{"compound": "hydroxylated monoclinic ZrO2(-111), with 4.5 bridging OH per nm²", "system": "etch step HBr(g) → Br (on 1 Zr) + H (on 1 O) (HBr splitting its H-Br bond, starting over Zr and O), 1.33 nm² cell", "method": "r2SCAN+rVV10", "remark": "charges from the smooth valence density", "net Bader charge on the atoms originating from the gas, with the products adsorbed [e]": -0.09}
{"compound": "gas-phase reaction TeH(NEtMe) → TeH(NHMe) + C2H4", "method": "transition-state theory on PBE0-D3(BJ)", "remark": "not checked against measurements", "log10 of the HPL rate constant k∞ in s⁻¹ at 200 °C": -14.6, "log10 of the HPL rate constant k∞ in s⁻¹ at 300 °C": -9.7, "log10 of the HPL rate constant k∞ in s⁻¹ at 400 °C": -6.2}
{"compound": "otherwise clean Ge(001)-(2×1) surface", "system": "reaction SiH2Cl* → SiH2* + Cl* (decomposition of an adsorbed fragment; the group's Cl moves to a surface Ge atom that is three or more bonds from its site, and its Si atom bonds to a surface Ge atom that is two bonds from its site) at the two atoms of one dimer (Ge-SiH2Cl and Ge-Cl), 2.56 nm² surface cell", "method": "HSE06-D3(BJ)//r2SCAN+rVV10", "remark": "not checked against measurements; a state with two lone dangling bonds may have a lower, spin-polarized form; other bonds change too", "ΔrE [eV]": 0.61}
{"compound": "amorphous multicomponent oxide with In, Ga and Zn cations in a mole ratio of 3:1:1", "system": "In atom (bonded to 5 O; 3.97 Å from the defect) at interstitial H (charge -1; as a hydroxyl; nearest metals Zn at 2.3 Å, Zn at 2.4 Å, Ga at 2.5 Å, Ga at 2.6 Å and In at 2.6 Å)", "method": "HSE06 on r2SCAN geometries", "remark": "such values missed their lab check, which had only other elements; a learned potential made the glass; it may ionize in a larger cell; metals trap two of the electrons, and in HSE06 such forms are almost never as stable as charge +1", "¹¹⁵In NQCC (C_Q) [MHz]": -110}
{"compound": "the reaction HCN* → CH* + N* on Mo/N-terminated β-Mo2N(001)", "method": "RPBE//rev-vdW-DF2", "energy barrier for the surface reaction from the adsorbed initial state [eV]": 1.53, "ETS relative to the gas-phase reactant [eV]": 0.02}
{"compound": "aqueous conversion of [TiO(C2H6O7P2)(H2O)3] (distorted octahedral, singlet, ligand bound by 2 phosphoryl O, protonated at alcohol O and phosphoryl O ×2) to [Ti(C2H6O7P2)(OH)2(H2O)2] (octahedral, singlet, ligand bound by 2 phosphoryl O, protonated at alcohol O and phosphoryl O ×2)", "system": "balanced by liquid water; ligand, in any protonation state: 1-hydroxyethane-1,1-diphosphonate", "method": "ωB97M-V/SMD//B3LYP-D4 with no outer waters", "remark": "not checked against measurements", "standard Gibbs free energy change at 25 °C [kJ mol⁻¹]": 14.8}
{"compound": "Er-doped layered hexagonal AlN (4.17% of cation sites, layers held flat)", "system": "zero external stress, random alloy modelled by one Al46Er2N48 SQS", "method": "LDA", "remark": "not checked against measurements", "a lattice parameter [Å]": 3.304, "c lattice parameter [Å]": 4.148}
{"compound": "Cu (111), bare", "system": "reaction AlEt3 → AlEt2* + Et* (AlEt3 = triethylaluminium), 0.88 nm² supercell", "method": "r2SCAN+rVV10", "remark": "this method missed its lab check on barriers; crowded by its periodic images", "reaction barrier from the adsorbed state [eV]": 0.14, "transition-state energy relative to the separated reactants [eV]": -1.30}
{"compound": "interstitial H2O (molecular or as 2 OH) in a-In-Ga-Zn-O with In:Ga:Zn = 4:1:1", "system": "at a site beside a void where it rests at charge 0 as two hydroxyls, with O bonded to In at 2.17 Å, In at 2.22 Å, In at 2.26 Å, and O bonded to In at 2.24 Å, In at 2.24 Å", "method": "HSE06", "remark": "a learned potential made the glass; not checked against measurements, and a related check on crystals missed; one site in one model; includes a lasting rearrangement of the glass", "reaction energy for dissociation of the molecule into two hydroxyls [eV]": -0.24}
{"compound": "gaseous RuF3", "system": "name: ruthenium trifluoride", "method": "ωB97X-D3(BJ)", "minimum Ru–F distance between central atom and ligand [Å]": 1.843, "center-to-ligand d_max(Ru–F) [Å]": 1.856, "smallest ∠(F–Ru–F) [°]": 99, "∠(F–Ru–F)_max [°]": 162}
{"compound": "a-Si3N4 with 4.3 NH2/nm² and 4.3 NH/nm²", "system": "reaction N-H* + Ru(EtCp)2 → N-Ru(EtCp)* + EtCpH (Ru(EtCp)2 = bis(ethylcyclopentadienyl)ruthenium) at a full inhibitor layer of methanesulfonic acid (bound by MeSO3H + NH2* → CH3SO3* + NH3; 3.4 per nm²), less one molecule per cell,, 1.16 nm² supercell", "method": "rev-vdW-DF2//r2SCAN+rVV10", "remark": "not checked against measurements; its edge-sharing tetrahedra may be unusually reactive; one patch of a glass that a learned potential made; the separated products may be too high; the slab has a lower form", "reaction energy including product desorption, relative to the separated reactants [eV]": 2.37}
{"compound": "3C-SiC", "system": "H interstitial defect, charge state +1, free-carrier scattering neglected, defect concentration 1 × 10²⁰ cm⁻³", "method": "r2SCAN + T-matrix and Boltzmann transport", "remark": "this method missed its lab check on dopants that give free carriers; the defect's scattering is probably a little low; rough, as an atom is too loosely held to be harmonic; its structure depends on the supercell's size", "κ_lat at room temperature with defect-induced IFC changes alone (defect mass set to zero) [W/(m K)]": 202}
{"compound": "octafluorocyclobutane adsorbed on AlN(0001), with NH2 on three in four of the top Al atoms and NH3 on the rest", "system": "associative (non-dissociative) adsorption at 1.00 nm⁻²", "method": "r2SCAN+rVV10", "remark": "the slab has an unscreened polarization field", "closest-contact distance between adsorbate F and surface H atoms not bonded to each other [Å]": 2.56}
{"compound": "freestanding HfO2 membrane with (001) faces and 6 cation layers, derived from the monoclinic P21/c polymorph", "system": "26 Å² surface cell, 1 NH3 added to each of the top and bottom faces", "method": "r2SCAN+rVV10", "remark": "not checked against measurements; sensitive to the arrangement of H", "average bond length d of OH with 2 cation neighbors on the higher-vacuum-level side [Å]": 2.15, "average Bader charge q(OH) at sites with 2 nearest-neighbour cations on the face of higher vacuum level [e]": -0.71}
{"compound": "bare TiN(100)", "system": "B atom (bonded to 3 Cl, and to N of the surface) of intact adsorbed BCl3, coverage 0.86 per nm²", "method": "r2SCAN ΔSCF on r2SCAN+rVV10 geometries", "remark": "not checked against measurements", "B 1s CLS relative to B coordinated to 3 Cl in an isolated BCl3 molecule, with the pre-adsorption surface work function added [eV]": -4.34, "initial-state component of the B 1s XPS chemical shift with respect to B coordinated by 3 Cl in gaseous BCl3, after addition of the adsorbate-free substrate's work function [eV]": -1.58, "final-state (FS) term of the B 1s CLS (ref. B bound to 3 Cl in BCl3 gas, adsorbate-free surface WF added) [eV]": -2.76}
{"compound": "interstitially incorporated O2 molecule in amorphous-phase InGaZnO4", "system": "void-adjacent site where it sits as triplet O2 in charge state 0, neither O bonded to a metal", "method": "HSE06 (relaxed in HSE06)", "remark": "a learned potential made the glass; not checked against measurements, and a related check on crystals missed; one site in one model; includes a lasting rearrangement of the glass", "effective U parameter (correlation energy) [eV]": -0.06}
{"compound": "B4 ZnO", "system": "Au replacing Zn, charge 0, spin 1/2, about Cs symmetry, nucleus: O with 4 Zn at 1.97 to 2.00 Å, 5.31 Å from the atom with the most spin", "method": "PBEsol on HSE06 geometries", "remark": "rough, as it's sensitive to the k-mesh", "¹⁷O isotropic hyperfine coupling constant [MHz]": -7.84, "oxygen-17 anisotropic hyperfine constant b, defined by A∥ = a + 2b [MHz]": -1.83}
{"compound": "the gas-phase dissociative electron attachment e⁻ + SnBr2 → SnBr + Br⁻", "method": "ωB97M-V//ωB97X-D3(BJ)", "remark": "not checked against measurements", "thermochemical threshold Eth(0 K) [eV]": 0.01}
{"compound": "amorphous TiO2 with 4.1 OH per 100 Å² of surface", "system": "reaction [C4H9S]* + MoCl5 → Cl* + [C4H9S]MoCl4 at a full inhibitor layer of butanethiol (bound by BuSH + OH* → C4H9S* + H2O; 2.7 per nm²), surface cell area 1.46 nm², p = 10 Pa", "method": "transition-state theory on r2SCAN+rVV10", "remark": "not checked against measurements; from a constrained structure, not a true saddle; one patch of a glass that a learned potential made; the adsorbed product is only the whole precursor, with a bridging ligand; the products lie above the transition state; the separated products may be too high; with estimated vibrations", "log10 of the net turnover frequency in s⁻¹ at 250 °C, neglecting competing reactions": 4.1, "log10 of the net turnover frequency in s⁻¹ at 400 °C, neglecting competing reactions": 4.1, "log10 of the net turnover frequency in s⁻¹ at 550 °C, neglecting competing reactions": 4.0}
{"compound": "bare InP(110)", "system": "reaction PH2C(CH3)3(g) → PHC(CH3)3* + H* (dissociative adsorption; PHC(CH3)3 goes to the In atom and H to the P atom) at two bonded surface atoms (bare In and bare P), 1.47 nm² supercell", "method": "r2SCAN+rVV10", "remark": "its k-points omit Γ, so the gap may be too wide", "vacuum-aligned highest occupied eigenvalue of the initial slab [eV]": -5.61, "energy of the slab's lowest unoccupied state relative to the vacuum level before reaction [eV]": -3.66}
{"compound": "gaseous CF2=CH", "system": "name: 2,2-difluorovinyl radical", "method": "PBE0-D3(BJ)//ωB97X-D3(BJ)", "remark": "this method's mean absolute error is over its lab check's limit", "electron affinity (adiabatic) [eV]": 1.74}
{"compound": "amorphous multicomponent oxide with In, Ga and Zn cations in a mole ratio of 2:2:1", "system": "O atom (bonded to 3 In and 1 Ga at 1.84 to 2.57 Å), quenched, defect-free, sample ID 1", "method": "HSE06 on r2SCAN geometries", "remark": "such values missed their lab check; a learned potential made the glass", "¹⁷O C_Q [MHz]": 4.28}
{"compound": "protonolysis channel of the gas-phase TiBr4 + HN(CH3)2 reaction leading to Ti(N(CH3)2)Br3 + HBr", "method": "transition-state theory with Eckart tunneling on ωB97M-V//ωB97X-D3(BJ)", "remark": "this method missed its lab check on rates", "log10 k at 100 °C (high-pressure limit, k in cm³ molecule⁻¹ s⁻¹)": -19.8, "log10 k at 200 °C (high-pressure limit, k in cm³ molecule⁻¹ s⁻¹)": -18.6, "log10 k at 300 °C (high-pressure limit, k in cm³ molecule⁻¹ s⁻¹)": -17.7, "log10 k at 400 °C (high-pressure limit, k in cm³ molecule⁻¹ s⁻¹)": -17.1}
{"compound": "gas-phase reaction InMe2(SMe) → InMe2 + SMe", "method": "r2SCAN-D4//PBE0-D3(BJ)", "remark": "not checked against measurements", "bond dissociation enthalpy, ΔH_298 [kJ mol⁻¹]": 291.8}